Crystal	Case	Theory	Remark	Result
F occupying the oxygen site in amorphous 2:3:1 In-Ga-Zn oxide	O site, first coordination shell in the undefected structure: 2 Ga (1.84, 1.85 Å) + 1 In (2.16 Å)	HSE06	a learned potential made the glass; not checked against measurements; one site in one model	incorporation energy of ½F2 into the O vacancy (initial charge 0, final charge +1, Fermi energy at the CBM, negative if exothermic) -4.22 eV; incorporation energy of ½F2 into the O vacancy (initial charge +2, final charge +1, Fermi energy at the CBM, negative if exothermic) -4.65 eV
Cl occupying the oxygen site in amorphous 4:1:1 In-Ga-Zn oxide	oxygen site, original nearest neighbors: Zn 1.96 Å, In 2.09 Å, In 2.14 Å, In 2.20 Å	HISS	a learned potential made the glass; not checked against measurements; one site in one model; includes a lasting rearrangement of the glass	incorporation energy of ½Cl2 into the O vacancy (initial charge 0, final charge +1, Fermi energy at the CBM, negative if exothermic) -2.35 eV; incorporation energy of ½Cl2 into the O vacancy (initial charge +2, final charge +1, Fermi energy at the CBM, negative if exothermic) -1.99 eV
N on O's site in amorphous In-Ga-Zn oxide (In:Ga:Zn = 2:1:1)	at an O site originally bonded to Ga at 1.83 Å, Ga at 1.88 Å, In at 2.12 Å	HSE06	a learned potential made the glass; not checked against measurements, and a related check on crystals missed; one site in one model	incorporation energy of ½N2 into the O vacancy (initial charge 0, final charge -1, Fermi energy at the CBM, negative if exothermic) 0.08 eV; incorporation energy of ½N2 into the O vacancy (initial charge +2, final charge -1, Fermi energy at the CBM, negative if exothermic) 0.66 eV
N occupying the oxygen site in amorphous 2:1:2 In-Ga-Zn oxide	oxygen site, original nearest neighbors: Zn 2.01 Å, In 2.08 Å, In 2.19 Å, In 2.24 Å	r2SCAN	a learned potential made the glass; not checked against measurements, and a related check on crystals missed; one site in one model	incorporation energy of ½N2 into the O vacancy (initial charge 0, final charge -1, Fermi energy at the CBM, negative if exothermic) 0.19 eV; incorporation energy of ½N2 into the O vacancy (initial charge +2, final charge -1, Fermi energy at the CBM, negative if exothermic) -0.64 eV
one N atom replacing one O atom in amorphous In-Ga oxide (In:Ga atomic ratio 1:1)	O site, first coordination shell in the undefected structure: 2 Ga (1.84, 1.85 Å) + 1 In (2.18 Å)	HSE06 (relaxed in HSE06)	a learned potential made the glass; not checked against measurements, and a related check on crystals missed; one site in one model	incorporation energy of ½N2 into the O vacancy (initial charge 0, final charge -1, Fermi energy at the CBM, negative if exothermic) -0.17 eV; incorporation energy of ½N2 into the O vacancy (initial charge +2, final charge -1, Fermi energy at the CBM, negative if exothermic) -0.97 eV
N on O's site in amorphous InGaZnO4 of low density (5.24 g/cm³)	at an O site originally bonded to Ga at 1.82 Å, Ga at 1.89 Å, Zn at 2.03 Å	r2SCAN	a learned potential made the glass; not checked against measurements, and a related check on crystals missed; one site in one model	incorporation energy of ½N2 into the O vacancy (initial charge 0, final charge -1, Fermi energy at the CBM, negative if exothermic) 0.14 eV; incorporation energy of ½N2 into the O vacancy (initial charge +2, final charge -1, Fermi energy at the CBM, negative if exothermic) 0.74 eV
Cl occupying the oxygen site in amorphous 3:1:1 In-Ga-Zn oxide	oxygen site, original nearest neighbors: Zn 2.07 Å, In 2.12 Å, In 2.16 Å, In 2.22 Å	DD-PBE0	a learned potential made the glass; not checked against measurements; one site in one model	incorporation energy of ½Cl2 into the O vacancy (initial charge 0, final charge +1, Fermi energy at the CBM, negative if exothermic) -1.44 eV; incorporation energy of ½Cl2 into the O vacancy (initial charge +2, final charge +1, Fermi energy at the CBM, negative if exothermic) -2.15 eV
Cl occupying the oxygen site in amorphous 1:3:2 In-Ga-Zn oxide	averaged over sites	HSE06 (relaxed in HSE06)	a learned potential made the glass; not checked against measurements	incorporation energy of ½Cl2 into the O vacancy (initial charge 0, final charge +1, Fermi energy at the CBM, negative if exothermic) -0.92 eV; incorporation energy of ½Cl2 into the O vacancy (initial charge +2, final charge +1, Fermi energy at the CBM, negative if exothermic) -1.66 eV